crystal & space group & case & theory & result \\
\hline
Al2SrGeO6 & Cmcm & temperature: 300 & r²SCAN & proportion of heat-carrying phonon scattering due to four-phonon interactions in an r2SCAN BTE calculation at 300 K 3 %; phonon MFP at 50% of cumulative κL at 300 K from the Boltzmann transport equation with r2SCAN 30.7 nm \\
CoPS & P213 & temperature: 300 & r²SCAN & proportion of heat-carrying phonon scattering due to four-phonon interactions in an r2SCAN BTE calculation at 300 K 5 %; phonon MFP at 50% of cumulative κL at 300 K from the Boltzmann transport equation with r2SCAN 68.9 nm \\
hafnium selenide HfSe3 & P21/m & temperature: 300 & r2SCAN+D4 & proportion of heat-carrying phonon scattering due to four-phonon interactions in an r2SCAN BTE calculation at 300 K 12 %; phonon MFP at 50% of cumulative κL at 300 K from the Boltzmann transport equation with r2SCAN 39.4 nm \\
rhombohedral LaAlO3 & R-3c & temperature: 300 & r²SCAN & proportion of heat-carrying phonon scattering due to four-phonon interactions in an r2SCAN BTE calculation at 300 K 10 %; phonon MFP at 50% of cumulative κL at 300 K from the Boltzmann transport equation with r2SCAN 4.2 nm \\
double perovskite UCaSr2O6 & - & - & r²SCAN & proportion of heat-carrying phonon scattering due to four-phonon interactions in an r2SCAN BTE calculation at 300 K 13 % \\
CsI2Br & Pnma & temperature: 300 & r2SCAN+rVV10 & proportion of heat-carrying phonon scattering due to four-phonon interactions in an r2SCAN BTE calculation at 300 K 12 %; phonon MFP at 50% of cumulative κL at 300 K from the Boltzmann transport equation with r2SCAN 6.6 nm \\
IrSiS & P21/c & temperature: 300 & r²SCAN & proportion of heat-carrying phonon scattering due to four-phonon interactions in an r2SCAN BTE calculation at 300 K 2 %; phonon MFP at 50% of cumulative κL at 300 K from the Boltzmann transport equation with r2SCAN 198.1 nm \\
hydrophilite (CaCl2) & - & temperature: 300 & r2SCAN+rVV10 & proportion of heat-carrying phonon scattering due to four-phonon interactions in an r2SCAN BTE calculation at 300 K 21 %; phonon MFP at 50% of cumulative κL at 300 K from the Boltzmann transport equation with r2SCAN 6.0 nm \\
Lu2Si2O7 & C2/m & temperature: 300 & r²SCAN & proportion of heat-carrying phonon scattering due to four-phonon interactions in an r2SCAN BTE calculation at 300 K 11 %; phonon MFP at 50% of cumulative κL at 300 K from the Boltzmann transport equation with r2SCAN 71.4 nm \\
CuCsTeO3 & P21/m & temperature: 300 & r²SCAN & proportion of heat-carrying phonon scattering due to four-phonon interactions in an r2SCAN BTE calculation at 300 K 32 %; phonon MFP at 50% of cumulative κL at 300 K from the Boltzmann transport equation with r2SCAN 2.7 nm \\
lutetium protactinium oxide LuPaO4 & I41/amd & temperature: 300 & r²SCAN & proportion of heat-carrying phonon scattering due to four-phonon interactions in an r2SCAN BTE calculation at 300 K 4 %; phonon MFP at 50% of cumulative κL at 300 K from the Boltzmann transport equation with r2SCAN 13.5 nm \\
3R-RhAgO2 & - & temperature: 300 & r²SCAN & proportion of heat-carrying phonon scattering due to four-phonon interactions in an r2SCAN BTE calculation at 300 K 16 %; phonon MFP at 50% of cumulative κL at 300 K from the Boltzmann transport equation with r2SCAN 91.3 nm; r2SCAN isotope effect P = (κ_pure − κ_nat)/κ_nat on the lattice thermal conductivity at 300 K 1.0 % \\
CsNa2Ag3Sb2 & R-3m & temperature: 300 & r2SCAN+rVV10 & proportion of heat-carrying phonon scattering due to four-phonon interactions in an r2SCAN BTE calculation at 300 K 16 %; phonon MFP at 50% of cumulative κL at 300 K from the Boltzmann transport equation with r2SCAN 8.3 nm \\
rubidium barium antimonide RbBaSb & P63/mmc & temperature: 300 & r2SCAN+rVV10 & proportion of heat-carrying phonon scattering due to four-phonon interactions in an r2SCAN BTE calculation at 300 K 15 %; phonon MFP at 50% of cumulative κL at 300 K from the Boltzmann transport equation with r2SCAN 11.1 nm \\
vanadium oxide V2O5 & C2/m & temperature: 300 & r2SCAN+rVV10 & proportion of heat-carrying phonon scattering due to four-phonon interactions in an r2SCAN BTE calculation at 300 K 18 %; phonon MFP at 50% of cumulative κL at 300 K from the Boltzmann transport equation with r2SCAN 12.6 nm \\
NiAsP7 & C2/m & temperature: 300 & r2SCAN+rVV10 & proportion of heat-carrying phonon scattering due to four-phonon interactions in an r2SCAN BTE calculation at 300 K 6 %; phonon MFP at 50% of cumulative κL at 300 K from the Boltzmann transport equation with r2SCAN 139.5 nm \\
calcium uranium nitride Ca3UN4 & Cmmm & temperature: 300 & r2SCAN+rVV10 & proportion of heat-carrying phonon scattering due to four-phonon interactions in an r2SCAN BTE calculation at 300 K 11 %; phonon MFP at 50% of cumulative κL at 300 K from the Boltzmann transport equation with r2SCAN 53.6 nm \\
CdHg2Te2I2 & I212121 & temperature: 300 & r2SCAN+rVV10 & proportion of heat-carrying phonon scattering due to four-phonon interactions in an r2SCAN BTE calculation at 300 K 35 %; phonon MFP at 50% of cumulative κL at 300 K from the Boltzmann transport equation with r2SCAN 9.6 nm \\